Simulation summary

* C15 NbCo2: PBEsol+DMFT largest persistent d-electron local moment in the paramagnet 0.249 μB, largest equal-time local magnetic moment of any d shell 1.755 μB